{"formula": "ZrNiGe", "sg": "Pnma, no. 62", "case": "(010) surface, 3.9 Å film", "xc": "GGA-PBEsol", "work function Φ [eV]": 4.38}
{"formula": "ordered In0.2Ga0.8As0.2Sb0.8", "sg": "R3m, no. 160", "case": "(11-20) surface, 8.6 Å film", "xc": "HSE", "computed band-gap energy [eV]": 1.24}
{"formula": "Ti6AlAs2", "sg": "P31m, no. 157", "xc": "GGA-PBEsol", "electronic density of states near the Fermi level (within about 0.4 eV) [states/eV per atom]": 0.621}
{"formula": "TiCoP", "sg": "Pnma, no. 62", "xc": "MS1", "electronic density of states near the Fermi level (within about 0.4 eV) [states/eV per atom]": 0.390}
{"formula": "Lu4SiCCl4", "sg": "P2/m, no. 10", "xc": "PBEsol+D3", "computed band-gap energy [eV]": 0.00}
{"formula": "MnFe2Al3", "case": "(101) film, about 8 Å thick ({310} on the underlying cubic axes), with Cd for the outermost Al", "xc": "r²SCAN", "remark": "doubtful: the cell isn't fully relaxed", "electronic density of states near the Fermi level (within about 0.2 eV) [states/eV per atom]": 0.701, "DOS spin polarization near EF [%]": -46.25, "largest local magnetic moment (spin contribution) [μ_B]": 3.661}
{"formula": "ordered In0.2Ga0.8P0.4Sb0.6", "sg": "R3m, no. 160", "case": "(11-20) surface, 4.2 Å film", "xc": "HSE", "ionization potential (IP) [eV]": 5.49}
{"formula": "Nb5AlSn2", "sg": "C2/c, no. 15", "case": "Zr_Nb (15-fold site), 1 in 20", "xc": "r²SCAN", "remark": "doubtful: the cells may differ in a second way, such as a distortion that only some of them made, so their differences needn't come from the stated change", "electronic density of states near the Fermi level (within about 0.4 eV) [states/eV per atom]": 0.587}
{"formula": "Ca6HfSe5S3", "sg": "Fmm2, no. 42", "xc": "LAK", "remark": "doubtful: it includes the strain energy of another functional's geometry", "ΔH_mix relative to Ca6HfS8 (Fm-3m) and Ca6HfSe8 (Fm-3m) [meV per atom]": 11.75}
{"formula": "cubic zirconium carbide", "case": "F_C, 1 in 16", "xc": "r²SCAN", "unit cell dimension a [Å]": 4.718, "average bond length at the dopant site (6 nearest neighbors) [Å]": 2.480, "ΔV_atom/V_atom [%]": 0.397}
{"formula": "MgCd3Hg3S7", "sg": "P1, no. 1", "case": "Ga_Hg (site 1 of 3), 1 in 6", "xc": "SCAN+rVV10", "remark": "doubtful: it includes the strain energy of another functional's geometry", "ΔE_sub [eV]": -0.67}
{"formula": "Ca3Zn9InGa2", "sg": "Fmm2", "xc": "r²SCAN", "ΔEf [eV per atom]": -0.31}
{"formula": "TiTa", "sg": "Cmmm, no. 65", "case": "(100) surface, 9.3 Å film", "xc": "HISS", "electronic density of states near the Fermi level (within about 0.2 eV) [states/eV per atom]": 1.100}
{"formula": "SnCd2HgSe4", "sg": "I-4, no. 82", "xc": "r²SCAN", "average electron effective mass [m0]": 0.30}
{"formula": "Si8C7Ge", "sg": "F-43m", "case": "neutral C vacancy (site 2 of 2), 64-atom cell", "xc": "HSE", "remark": "doubtful", "net spin magnetic moment per cell [μ_B]": 0.250, "largest local magnetic moment (spin contribution) [μ_B]": 0.017}
{"formula": "ordered TiPtGe0.6Si0.4", "sg": "R3m, no. 160", "xc": "GGA-PBEsol", "Hill-averaged shear modulus GH [GPa]": 67.93, "polycrystalline Young's modulus (Hill) [GPa]": 180.1, "C11 [GPa]": 276.2, "C12 [GPa]": 127.3}
{"formula": "NbW3S2Se6", "sg": "Imm2", "case": "Al substituting for W (next to 6 Se), 1 in 6", "xc": "HSE06+D3(BJ)", "electronic density of states near the Fermi level (within about 0.4 eV) [states/eV per atom]": 0.385}
{"formula": "MgLaNi2Ga2", "sg": "P-3m1, no. 164", "case": "(11-20) surface, 8.4 Å film", "xc": "r²SCAN", "electronic density of states near the Fermi level (within about 0.2 eV) [states/eV per atom]": 0.706}
{"formula": "CaMgGe", "sg": "Pnma, no. 62", "case": "(001) surface, 12.4 Å film", "xc": "PET-OMat-S+D3(BJ) (machine-learned potential)", "surface formation energy [J m-2]": 1.08}
{"formula": "CeRhP", "sg": "I4_1md, no. 109", "xc": "PET-OMat-S (machine-learned potential)", "average volume per atom [Å^3/atom]": 19.3}
{"formula": "HfPtSe2Te2", "sg": "Cm, no. 8", "case": "nanosheet, 2 layers", "xc": "rVV10", "cleaving energy [J m-2]": 0.45}
{"formula": "Hf3CoGa3", "sg": "C2/m, no. 12", "case": "(100) surface, 9.3 Å film", "xc": "r2SCAN+rVV10", "work function Φ [eV]": 3.95}
{"formula": "Hf2GaN", "sg": "R3m", "case": "(11-20) surface, 7.9 Å film", "xc": "r²SCAN", "electronic density of states near the Fermi level (within about 0.2 eV) [states/eV per atom]": 0.560}
{"formula": "TaFeB4", "sg": "P6/mmm, no. 191", "case": "(11-20) surface, 6.2 Å film", "xc": "r2SCAN+rVV10", "net spin moment [μ_B/atom]": 0.35}
{"formula": "CuSO4 (copper(II) sulfate)", "sg": "P2_1/m, no. 11", "case": "nanosheet, 3 layers", "xc": "HISS", "remark": "not the ground state", "net spin moment [μ_B/atom]": 0.17}
{"formula": "Ca3Pd2Au7", "sg": "C2/m, no. 12", "case": "(100) surface, 13.5 Å film", "xc": "r2SCAN+SOC", "electronic density of states near the Fermi level (within about 0.2 eV) [states/eV per atom]": 0.380}
{"formula": "ordered GaTe0.5S0.5", "case": "Si_Ga (next to 1 Ga, 1 S and 2 Te) in a sheet, 1 in 16", "xc": "GGA-PBEsol", "remark": "doubtful", "work function Φ [eV]": 3.72}
{"formula": "CsFeGaF6", "sg": "P312", "case": "(11-20) surface, 10.8 Å film", "xc": "r2SCAN+rVV10", "electron affinity χ [eV]": 3.10}
{"formula": "Zr4Ag3Pd5Sn4", "sg": "P-43m", "xc": "GGA-PBEsol", "electronic density of states near the Fermi level (within about 0.4 eV) [states/eV per atom]": 0.349, "highest Γ-point phonon frequency of the simulation cell [cm⁻¹]": 198.0}
{"formula": "Cs2RbNbOF5", "sg": "I4mm, no. 107", "case": "(100) surface, 6.6 Å film", "xc": "HSE", "computed band-gap energy [eV]": 0.00}
{"formula": "ordered In0.5Al0.5P0.75As0.25", "sg": "P3m1, no. 156", "case": "(11-20) surface, 6.1 Å film", "xc": "HSE", "average distance from each atom to its closest neighbor [Å]": 2.418, "film thickness (nucleus to nucleus) [Å]": 4.608, "smallest interatomic separation [Å]": 2.308}
{"formula": "V3Mo8", "sg": "C2/m, no. 12", "xc": "r²SCAN", "unit cell dimension a [Å]": 9.814, "cell length b [Å]": 3.104, "unit-cell edge length c [Å]": 11.17, "volumetric mass density [g/cm³]": 9.306, "average distance from each atom to its closest neighbor [Å]": 2.680, "interaxial angle β in the conventional cell [degrees]": 105.2}